First-principles data

Ta4Ru5Ge [P4/mmm]
functional: r2SCAN
electronic density of states N(E_F) with SO coupling: 0.71 per eV per atom

tetragonal Pt2Zr4O [I4/mmm, no. 139]
functional: r2SCAN
colour parameter L*: 76
color coordinate a*: 0.00
CIE b*: 0.00
colour coordinate C* (CIELAB): 0.00

triclinic C7H7Ag2BrO8S [P-1, no. 2]
functional: r²SCAN with spin–orbit coupling
valence-band spin splitting Δ_v: 0.00 meV
valence-band spin-splitting coefficient α: 0.00 eV Å
spin-orbit-induced spin splitting in the conduction band: 0.00 meV
spin-splitting strength α in the conduction band: 0.00 eV Å

trigonal ordered AgIn0.5Al0.5O2 [P-3m1, no. 164]
functional: r²SCAN with spin–orbit coupling
valence-band spin splitting Δ_v: 0.00 meV
valence-band spin-splitting coefficient α: 0.00 eV Å
spin-orbit-induced spin splitting in the conduction band: 0.00 meV
spin-splitting strength α in the conduction band: 0.00 eV Å

CaZnAl2 [Cmcm]
functional: r2SCAN
average Bader charge of Ca: 1.33 e
average Bader charge of Zn: -1.52 e
average Bader charge of Al: 0.09 e

tetragonal SnPt6Sb [P4/mmm, no. 123]
functional: r2SCAN
bulk elastic modulus: 213 GPa

monoclinic C5H10 [P21/c, no. 14]
functional: r²SCAN+rVV10
effective mass of holes along c*: 2.6 m0
effective mass of holes in the b direction: 3.4 m0
hole effective mass along [100]: 6.7 m0

C24H28LiN8S4Sm [I-4]
functional: r²SCAN+rVV10
remark: 4f levels left out
distance to the convex hull: 163 meV/atom
ρ_calc: 1.67 g/cm3

Hf3NiRh2Ga2Al [Amm2]
functional: r2SCAN
Ga-site V_zz: 4.20 ×10²¹ V/m²
asymmetry parameter η of the Ga EFG tensor: 0.80
magnitude of the Ga quadrupole coupling constant: 17.4 MHz
highest NQR transition frequency for Ga: 9.56 MHz
Al-site V_zz: 1.07 ×10²¹ V/m²
asymmetry parameter η of the Al EFG tensor: 0.93

orthorhombic VCu2KSe4 [Ama2, no. 40]
functional: r2SCAN
shear elastic modulus: 10.5 GPa
elastic modulus: 27.4 GPa
Poisson's ratio: 0.31
ρ_calc: 4.46 g/cm3
bulk modulus −V(∂P/∂V): 22.8 GPa
A_U: 1.3

orthorhombic PtPd6Sc2 [Fmmm, no. 69]
functional: r2SCAN
volume per atom: 15.8 Å^3/atom

hexagonal ZnCu2Hf [P63/mmc, no. 194]
functional: r2SCAN
Hf-site V_zz: -10.5 ×10²¹ V/m²
asymmetry parameter η of the Hf EFG tensor: 0.00
magnitude of the Hf quadrupole coupling constant: 859 MHz
highest NQR transition frequency for Hf: 184 MHz
Cu-site V_zz: -0.18 ×10²¹ V/m²
asymmetry parameter η of the Cu EFG tensor: 0.00

monoclinic Ga6PdCa2 [C2/m, no. 12]
functional: r2SCAN
hyperbolic bandwidth: 0.00 eV
average interband dielectric loss factor ε″ over the 800–2500 nm band: 44

C19H13Br2N3O2 [C2/c]
functional: r²SCAN+rVV10
magnitude of the Br quadrupole coupling constant: 545 MHz
highest NQR transition frequency for Br: 273 MHz

Sr2Br3Cl [C2/m]
functional: r²SCAN with spin–orbit coupling
valence-band spin splitting Δ_v: 0.00 meV
valence-band spin-splitting coefficient α: 0.00 eV Å
spin-orbit-induced spin splitting in the conduction band: 0.00 meV
spin-splitting strength α in the conduction band: 0.00 eV Å

tetragonal MnThPN [P4/nmm, no. 129]
functional: r2SCAN
volume per atom: 18.0 Å^3/atom

tetragonal RhCr4V5 [P4/mmm, no. 123]
functional: r2SCAN
D(E_F): 0.74 per eV per atom

monoclinic PtCuRbSe3 [P21/m, no. 11]
functional: r²SCAN+rVV10
Rb 4p orbital occupancy per atom: 6.0
band center ε_4p − E_F of occupied Rb states: -12.19 eV
Cu 3d orbital occupancy per atom: 9.7
band center ε_3d − E_F of occupied Cu states: -2.60 eV
Pt 5d orbital occupancy per atom: 8.4
band center ε_5d − E_F of occupied Pt states: -4.80 eV

Zr2Ti4C3S3 [C2/c]
functional: r2SCAN
plasma frequency: 2.50 eV
v_F,rms: 3.74 ×10⁵ m/s
figure of merit ρ_0λ: 32.1 ×10⁻¹⁶ Ω m²
lowest plasma frequency ω_p: 1.83 eV
ω_p,max: 2.79 eV
ρλ product along the best axis: 26.3 ×10⁻¹⁶ Ω m²

monoclinic LaB3O6 [C2/c, no. 15]
functional: r2SCAN
VB1–VB2 splitting: 0.12 eV

rhombohedral VCa3Br8 [R-3m, no. 166]
functional: r²SCAN+U+rVV10 shifted to the HSE06 gap
static refractive index n(0): 1.80
optical dielectric constant: 3.22
index of refraction at 589 nm: 1.83
long-wavelength birefringence: 0.034
Δn at 589 nm: 0.037
reciprocal dispersive power: 36

orthorhombic GaAuY4O [Cmcm, no. 63]
functional: r2SCAN
real part of the dielectric function at 633 nm: 0.23
imaginary relative permittivity (2nk) at 633 nm: 20

TiNi4Pd [F-43m]
functional: r2SCAN
bulk elastic modulus: 208 GPa

tetragonal AgTaTi2 [P4/mmm, no. 123]
functional: r2SCAN
colour parameter L*: 81
color coordinate a*: 2
CIE b*: 5
colour coordinate C* (CIELAB): 5

cubic La4ON3 [Pm-3m, no. 221]
functional: r2SCAN
second-order elastic constant C11: 238 GPa
second-order elastic constant C12: 81.5 GPa
second-order elastic constant C44: 68.0 GPa

orthorhombic RuNbTa4 [Cmmm, no. 65]
functional: r2SCAN
average Bader charge of Ta: 0.34 e
average Bader charge of Nb: 0.12 e
average Bader charge of Ru: -1.48 e

orthorhombic Al3PtLa2CaGe2 [Amm2, no. 38]
functional: r2SCAN
nearest-neighbour Pt–Al distance: 2.69 Å
nearest-neighbour Al–Ge distance: 2.85 Å
nearest-neighbour Ca–Pt distance: 2.96 Å
nearest-neighbour La–Pt distance: 3.04 Å

NaV2O4 [Pmc21]
functional: r²SCAN+U
magnetization M: 0.43 μ_B/atom

orthorhombic Pd2SrBa2 [Immm, no. 71]
functional: r2SCAN
imaginary dielectric function ε_2 (interband only) at 0.5 eV: 39
imaginary dielectric function ε_2 (interband only) at 0.75 eV: 20
imaginary dielectric function ε_2 (interband only) at 1 eV: 17
imaginary dielectric function ε_2 (interband only) at 1.25 eV: 18
imaginary dielectric function ε_2 (interband only) at 1.5 eV: 15
imaginary dielectric function ε_2 (interband only) at 2 eV: 9.9

Cu2Ag3Zn7 [P2/m]
functional: r2SCAN
hyperbolic bandwidth: 0.00 eV
average interband dielectric loss factor ε″ over the 800–2500 nm band: 44

orthorhombic Al2Pt3Ni3 [Pmmm, no. 47]
functional: r2SCAN
bare Drude plasma energy: 4.12 eV
smallest principal Drude plasma energy ħω_p: 4.00 eV
first (lowest) plasmon energy: 18.44 eV
localized surface plasmon resonance quality factor −ε_1/ε_2 at 633 nm: 0.15
percentage of solar radiation absorbed by an opaque slab: 37 %
daylight transmission at 10 nm thickness: 15 %

cubic GdAgRb2F6 [Fm-3m, no. 225]
functional: r²SCAN shifted to the HSE06 gap
static refractive index n(0): 1.49
optical dielectric constant: 2.22
index of refraction at 589 nm: 1.50
reciprocal dispersive power: 71
lowest photon energy with direct absorption coefficient α_dir ≥ 1 μm⁻¹: 5.84 eV
computed energy difference ΔE (absorption onset minus band gap): 1.32 eV